Compound & Symmetry & Method & Remark & Result \\
\hline
NiNbAl2 & P4/mmm & PET-OMAD-S (machine-learned potential) & without LO-TO splitting & highest-frequency Γ mode without LO–TO splitting 386 cm-1 \\
Mg2Cu3Sb & P-3m1 & r2SCAN & - & density 6.163 g/cc; average nearest-neighbor distance ⟨d_NN⟩ 2.691 angstrom; lattice parameter a 4.390 angstrom; cell parameter along the c axis 5.828 angstrom; average distance from the Cu site to the atoms in its nearest-neighbour shell 2.930 angstrom \\